Crystal	Method	Transition-state Al–N bond length for the bond being broken [angstrom]	Absolute value of the transition-state imaginary frequency, frozen slab [cm-1]	net Bader charge of the adsorbate at the transition state [e]	ZPE difference between transition state and initial state [eV]
the reaction Al(N(CH3)2)3F* → Al(N(CH3)2)2F* + N(CH3)2* on Al-terminated D023-ZrAl3(110)	rev-vdW-DF2	2.71	95	-1.61	-0.06